At the HSEsol level, Bi3AsTe6 (R3m) shows a calculated smallest direct gap of 0.573 eV.
At the DFT-PBEsol level, Ag$_{2}$BaSrSb$_{2}$ (No. 115) (keeping the Na$_{2}$BaSrSb$_{2}$ lattice) shows a calculated smallest direct gap of 0.149 eV.
According to PBEsol+SOC, La$_{2}$Mn$_{2}$O$_{3}$S$_{2}$ (No. 139) has a calculated smallest direct gap of 0.571 eV.
According to DFT-HSE06, GaIn$_{4}$P$_{2}$As$_{3}$ (No. 44) has a calculated smallest direct gap of 0.816 eV.
At the r2SCAN+D3(BJ) level, Tl$_{2}$Ga$_{2}$STe$_{3}$ (No. 156) (remark: doubtful: the gap is so narrow that the bands may be crossed or inverted) shows a calculated smallest direct gap of 0.165 eV.
According to TASK, FrCsPb$_{2}$F$_{6}$ (No. 225) has a calculated smallest direct gap of 4.809 eV.
According to DD-r2SCANH, Cs2ZnMgI2Br4 (I4/mmm) has a calculated smallest direct gap of 3.523 eV.
According to TASK, Ga3AsP2 (Cmc21) has a calculated smallest direct gap of 1.949 eV.